DFT results

tetragonal KTl(HF2)2 (space group I422) | r2SCAN shifted to the HSE06 gap + spin-orbit coupling | refractive index in the long-wavelength limit 1.58 | ε_inf 2.51 | refractive index at 589 nm 1.61 | birefringence Δn at long wavelengths 0.008 | birefringence Δn at 589 nm 0.007 | Abbe number 38
monoclinic RbCrSbCl6 (space group C2) | r2SCAN+U+rVV10 | effective mass of electrons 12.00 m_0
trigonal K3NiOs2O9 (space group P-3m1) | r2SCAN+U | Fermi-level DOS including spin-orbit effects 0.30 per eV per atom
C30H36S4 (space group P-1) | r2SCAN+rVV10 | heat of formation -0.1 eV/atom
orthorhombic NbCoB2 (space group Pnma) | r²SCAN | shear modulus G 184 GPa | tensile modulus 452 GPa | ν 0.23 | ρ_calc 7.51 g cm⁻³ | K 276 GPa | elastic anisotropy index Aᵁ 0.21
Zr2Rh2In3 (space group C2/m) | r²SCAN | R(450 nm) 49 % | R(550 nm) 48 % | R(633 nm) 52 % | R(650 nm) 52 %
rhombohedral Ba2Au2Zn15 (space group R-3m) | r²SCAN | R(450 nm) 70 % | R(550 nm) 71 % | R(633 nm) 68 % | R(650 nm) 68 %
hexagonal Y2PtAl3 (space group P63/mmc) | r²SCAN | ħω_p 3.48 eV | Fermi-surface rms average of vF 3.39 ×10⁵ m/s | ρλ 14.9 ×10⁻¹⁶ Ω m² | lowest plasma frequency ωp 2.83 eV | largest principal plasma frequency 4.51 eV | product of resistivity and electron mean free path along the most favourable axis 9.20 ×10⁻¹⁶ Ω m²
monoclinic TiPt8Cu2 (space group C2/m) | r²SCAN | Fermi-level DOS including spin-orbit effects 0.75 per eV per atom | atomisation energy per atom including spin-orbit effects 5.26 eV/atom
tetragonal LaAu2Ga2 (space group I4/mmm) | r²SCAN | mean Bader atomic volume of lanthanum 22.7 Å3 | mean Bader atomic volume of gold 25.6 Å3 | mean Bader atomic volume of gallium 15.8 Å3
monoclinic Cu4PtO5 (space group P2/m) | r²SCAN | dNN(Cu–O) 1.93 Å | dNN(Pt–O) 2.01 Å
hexagonal ScInAl (space group P-6m2) | r²SCAN | resistivity–mean free path product along the worst axis 23.9 ×10⁻¹⁶ Ω m²